Computed values

r2SCAN predicts that tetragonal Sc2Sr3O5Te [#123] has a clamped-ion permittivity ε∞ computed with the r2SCAN functional of 4.67.
r2SCAN predicts that triclinic RbAgI4O12 [#1] has a clamped-ion permittivity ε∞ computed with the r2SCAN functional of 4.24.
r2SCAN predicts that monoclinic MoNbNaO6 [#4] has a clamped-ion permittivity ε∞ computed with the r2SCAN functional of 5.11.
r2SCAN predicts that rhombohedral Hg3SbS4Cl [#146] has a clamped-ion permittivity ε∞ computed with the r2SCAN functional of 6.07.
r2SCAN gives tetragonal Ta3Sn2InO10 [#123] a clamped-ion permittivity ε∞ computed with the r2SCAN functional of 5.66.
r2SCAN predicts that triclinic NbTaBaO6 [#2] has a clamped-ion permittivity ε∞ computed with the r2SCAN functional of 4.67.
r2SCAN predicts that monoclinic AgNa2SbS3 [#11] has a clamped-ion permittivity ε∞ computed with the r2SCAN functional of 5.24.
r2SCAN gives monoclinic Zn2P2Se6 [#12] a clamped-ion permittivity ε∞ computed with the r2SCAN functional of 7.56.
r2SCAN predicts that trigonal SnB2O3F2 [#157] has a clamped-ion permittivity ε∞ computed with the r2SCAN functional of 3.32.
r2SCAN gives Zn3SeS2 [Pmn21] a clamped-ion permittivity ε∞ computed with the r2SCAN functional of 5.77.
r2SCAN predicts that rhombohedral BaTl2Se2 [#166] has a clamped-ion permittivity ε∞ computed with the r2SCAN functional of 7.62.
r2SCAN gives rhombohedral BaRbBr3 [#161] a clamped-ion permittivity ε∞ computed with the r2SCAN functional of 2.59.
r2SCAN predicts that orthorhombic AuKTe [#51] has a clamped-ion permittivity ε∞ computed with the r2SCAN functional of 5.17.
r2SCAN gives GaAsCl [P-3m1] a clamped-ion permittivity ε∞ computed with the r2SCAN functional of 6.17.
r2SCAN predicts that wolframite-type MoZnO4 has a clamped-ion permittivity ε∞ computed with the r2SCAN functional of 5.52.
r2SCAN predicts that monoclinic Na3Sb2Br9 [#5] has a clamped-ion permittivity ε∞ computed with the r2SCAN functional of 4.61.